DFT results

| Compound | Symmetry | Case | Theory | Remark | Result |
|---|---|---|---|---|---|
| the reaction cyclo[C(CH2CH3)(SiI)CHCHCHCH]* → cyclo[C(CH2CH3)(Si)CHCHCHCH]* + I* on Si-terminated IrSi(011) (axes b < a < c) | - | - | rev-vdW-DF2 | not checked against measurements | reaction energy with each species adsorbed separately 0.16 eV |
| 4H-SiC | P6$_3$mc | Li$_\text{Si}$ defect, 4H phase, silicon k position, q = -3, 1×10²⁶ defects/m³, orientation-averaged, no scattering by free electrons or holes | PBEsol (partly with r2SCAN force constants) + T-matrix and Boltzmann transport | the same calculation in r2SCAN missed its lab check on dopants that give free carriers; the defect's scattering is probably a little low | lattice contribution to thermal conductivity at 300 K including boundary scattering with L$_b$ = 20 nm 26.2 W/mK; lattice contribution to thermal conductivity at 300 K including boundary scattering with L$_b$ = 100 nm 61.8 W/mK; lattice contribution to thermal conductivity at 300 K including boundary scattering with L$_b$ = 1000 nm 135 W/mK |
| hydroxyl-covered hexagonal La$_2$O$_3$(0001) (OH coverage 10.0 nm⁻²) | - | reaction O-H* + SiMe3(NMe2) → O-SiMe3* + HNMe2 (SiMe3(NMe2) = (dimethylamino)trimethylsilane), A = 1.20 nm², P = 10 Pa | transition-state theory on r2SCAN+rVV10 | this method missed its lab check on sticking probabilities; the slab has a lower form; the surface has many forms, and lower ones may exist | activation energy for reaction out of the adsorbed state from the Arrhenius equation at 250 °C 0.95 eV; log10(ν / s⁻¹) of the reaction out of the adsorbed state at 250 °C 10.7; log10 of the forward rate constant from the adsorbed state (s⁻¹) at 250 °C 1.5; base-10 logarithm of the reverse rate coefficient in s⁻¹ at 250 °C -8.3; log10 of the fraction of impinging molecules that react at 250 °C -9.9 |
| a-InZnO (In:Zn = 1:1) | - | O atom (bonded to 2 In and 1 Zn; 2.46 Å from the defect) at interstitial H (charge +1; as a hydroxyl; nearest metals Zn at 2.3 Å, Zn at 2.5 Å, In at 2.7 Å, Zn at 2.7 Å and In at 2.9 Å) | LAK on r2SCAN geometries | such values missed their lab check; a learned potential made the glass; includes a lasting rearrangement of the glass | ¹⁷O C_Q 4.90 MHz |
| perovskite-phase SrTiO$_3$ with Hf occupying 1 of the Ti sites in 4 formula units | - | P2 phase, (001) film, biaxial strain of +3%, a ≤ b in pseudocubic notation | PBEsol on r2SCAN+rVV10 geometries | this method missed its lab check; for one orientation of the dopants | ion-clamped dielectric constant in the a direction 5.20; high-frequency dielectric constant along b 5.20; optical-frequency dielectric constant for E ∥ c 5.51 |
| complexation equilibrium [MnF(H$_2$O)$_5$]²⁺ + F⁻ ⇌ [MnF$_2$(H$_2$O)$_4$]⁺ + H$_2$O in water | - | - | r2SCAN-D4/SMD//B3LYP-D4 with no outer waters | the same calculation in ωB97M-V/SMD missed its lab check; the method's mean absolute error on like measurements is 8.8 log units | base-10 logarithm of the binding constant K at 25 °C 26.6 |
| t-Hf$_{0.5}$Zr$_{0.5}$O$_2$ (101) slab in vacuum (P42/nmc, 3 cation layers) | - | hkl relative to a 3.6 Å × 3.6 Å × 5.2 Å cell, alternating Hf and Zr cation planes, each surface covered with 4 H$_2$O per 45 Å² cell | r2SCAN+rVV10 | not checked against measurements; it may have no barrier to the lower form; only metastable | relative energy ΔE taking the bulk m-phase (P21/c) and isolated H$_2$O at 0 K as zero -46.4 meV per cation; relative energy (vs. this slab's lowest-energy structure found) 5 meV per cation |
| model 2 of the SiO$_2$/Si(001) interface | - | O atom (bonded to 2 Si at 1.64 to 1.71 Å with an angle of 134°; 2.8 Å from the defect's centre; 2.1 Å into the Si from the interface) at a regular Si-Si bond with added H (charge +1; 1.9 Å into the Si from the interface) in a stack | r2SCAN ΔSCF on HSE06 geometries | atoms' shifts narrowly missed their lab check; one small model of the interface; includes this model's interface dipole | core-level shift (CLS) of O 1s from its mean binding energy inside the pristine (defect-free) amorphous SiO$_2$ -0.75 eV |
| monoclinic Ga$_2$O$_3$ | - | As$_\text{O}$ defect, O site surrounded by 4 Ga atoms averaging 2.01 Å away, m$_{tot}$(q = +3) = 0 μB, m$_{tot}$(q = +2) = 1 μB, q = +2 not in its ground-state configuration | HISS | it has rearranged away from the named sites; one charge is never the lowest (negative U); from an extrapolated curve; such values missed their lab check | reorganization energy in charge state +2, from the optimized geometry of charge state +3 2.04 eV; S (q = +2, from the q = +3 geometry) 54 |
| Al(N(CH3)2)3Cl adsorbed on Al-terminated θ-CuAl2(001) | - | - | optB88-vdW//rev-vdW-DF2 | the same calculation in rev-vdW-DF2 missed its lab check | E$_{form}$ (ref. Al(s), CH$_4$(g), NH$_3$(g), HCl(g), H$_2$(g)) -0.22 eV |
| P63mc phase of ZnO incorporating 2.6×10²¹ H atoms per cm³ in place of 6.25% of its O atoms | - | ordered neutral dopants, r2SCAN lattice parameters of the pristine host, site symmetry 3m, spin-orbit coupling neglected | TASK on r2SCAN geometries | the same calculation in HSE06 missed its lab check; another form is close in energy, and other methods may prefer it; the mass is rough, as the band is strongly mixed | electron Drude effective mass 1.19 m_0; Drude plasma frequency 1.75 eV |
| bare, distorted (100) surface of cubic TaN | - | C atom (in C4F6; bonded to 2 F and 2 C; one of 2 alike) of reacted octafluorocyclobutane (split into C4F6 (on Ta) and 2 × F (on Ta)), at a coverage of 0.65/nm² | r2SCAN on r2SCAN+rVV10 geometries | the thin slab distorts; the surface is metastable, as it has a lower form; other products may be lower | Bader atomic charge q(C) in the electronic ground state 1.22 e; q$_{Bader}$(C) with the core hole (hole charge included) 0.15 e; Bader electrons gained by the adsorbate upon core-hole creation (overestimates the charge transfer) 0.87 |
| reaction Ru(tmm)* → Ru* + tmm* on Ru(10-15) | - | tmm: trimethylenemethane | rev-vdW-DF2 | this method puts whole depositions too far uphill | reaction energy with each species adsorbed separately -0.05 eV |
| monoclinic HfO2 | P21/c | Co on Hf's site, net spin 2 μB at charge +1 and 3 μB at charge 0, in a metastable form at charge 0 | DD-r2SCAN | the same atoms are lower as another defect; the spin is unsure; a lower electronic state was found; the host also self-traps holes; such barriers missed their lab check, and real ones can be far lower | classical hole trapping barrier from configuration-coordinate potential energy curves, defect charge 0 before capture 0.00 eV; E$_b$ (Marcus), hole capture, q = 0 0.00 eV |
| single Ge-for-Rh substitution 0.2 Å under the mixed Al–Rh termination of RhAl(110) | - | - | rev-vdW-DF2 | this method missed its lab check on pure metals | substitution energy E$_{sub}$ (Ge on the Rh site, elemental solid reference states) 1.41 eV; seg. energy (ref. like site at depth 4.3 Å, negative favors this site) -2.24 eV |
| dissociation of adsorbed (CH3)2NNH2 into adsorbed CH3N(CH2)NH2 and H on CH2CHCHCH2-precovered Mo(110) (1.8 CH2CHCHCH2 per nm²) | - | surface cell area 1.12 nm² | r2SCAN+rVV10//rev-vdW-DF2 | the same calculation in rev-vdW-DF2 missed its lab check on clean surfaces' barriers; any barrier to entering the layer is left out | transition-state level on the energy profile, with the gas-phase reactant as zero -1.16 eV |